Simulation summary

* Cd3 Se2 Te3 Zn2 [Imm2, No. 44], at 2 GPa: r²SCAN (remark: doubtful) relative permittivity ε_r (electronic contribution, averaged over directions) 7.263, n_avg (long-wavelength limit, mean over directions) 2.695
* anti-CdI2-type Ti2O [P-3m1], +1% uniaxial strain along [1-100]: SevenNet-l3i5 (machine-learned potential) (remark: without LO-TO splitting) ω_max(Γ) 382 cm-1